## monoclinic ScSi$_{4}$B$_{18}$C (C2/m)
DFT (r2SCAN) results
elastic constant C$_{11}$: 384 GPa
elastic constant C$_{12}$: 49.6 GPa
elastic constant C$_{13}$: 103 GPa
elastic constant C$_{22}$: 417 GPa
elastic constant C$_{23}$: 92.7 GPa
elastic constant C$_{33}$: 365 GPa

## ZnNiMnO(PO4)2 (Pnma)
r²SCAN+U results
hole mass along the b-axis: 2.8 m_0

## orthorhombic Ba$_{2}$PdPtIn$_{4}$ (Amm2)
DFT (r2SCAN) results
mean Ba Bader volume: 28.3 Å^3
mean Pd Bader volume: 24.6 Å^3
mean Pt Bader volume: 27.8 Å^3
mean In Bader volume: 27.2 Å^3

## C10H8N2O4 (P21)
r²SCAN+rVV10 results
Bader partial charge averaged over C sites: 0.36 e
Bader partial charge averaged over H sites: 0.10 e
Bader partial charge averaged over O sites: -0.86 e
Bader partial charge averaged over N sites: -0.47 e

## triclinic FeW$_{3}$(PO$_{4}$)$_{6}$ (P1)
r²SCAN+U results
Pugh ratio (K/G): 1.53
longitudinal sound velocity: 5.19 km/s
sound velocity v$_{T}$ (shear mode): 3.06 km/s
mean sound velocity v$_{m}$: 3.40 km/s
Debye temp.: 422 K
glass limit of κ$_{lat}$: 1.1 W/(m K)

## orthorhombic TbReB$_{4}$ (Pbam)
DFT (r2SCAN) results
bulk modulus: 240 GPa

## tetragonal K$_{2}$OsO$_{2}$(OH)$_{4}$ (I4/mmm)
r²SCAN shifted to the HSE06 gap results
n(0): 2.02
ε$_{inf}$: 4.08
refractive index at 589 nm: 2.25
Δn (long-wavelength limit): 0.488
birefringence Δn at 589 nm: 0.331
photon energy hν at the 1 per micron onset of direct absorption: 1.82 eV

## monoclinic CuScSnTe$_{3}$ (P2$_{1}$/m)
hybrid DFT (HSE06) results
computed E$_{gap}$: 0.91 eV